Calculated properties

Formula & Space group & Case & Method & Remark & m$_{e}$* [mₑ] \\
\hline
rhombohedral ordered Ga$_{0.75}$Al$_{0.25}$N & R$\bar{3}$m, #166 & biaxially strained by -0.75% in the (0001) plane & r²SCAN+D3(BJ) & - & 0.27 \\
Ge2SeTe & R-3m & - & DFT-PBE & doubtful: the gap is so narrow that the bands may be inverted & 0.11 \\